Compound, Case, Theory, Remark, "Mean F-Zn ICOHP (added F bonded to 3 Zn, with at least one of those over 0.6 Å above it) [eV]", "Mean F-Zn bond order ICOBI (added F bonded to 3 Zn, with at least one of those over 0.6 Å above it)"
"restructured pre-fluorinated w-ZnO(10-10) carrying F, after O-to-F exchange of 4.5 O nm⁻² at 2 F per O removed", 1.34 nm^2 surface supercell, r2SCAN+rVV10, "a rebuilt layer, which a real surface needn't reach; from a provisional projection", -1.10, 0.12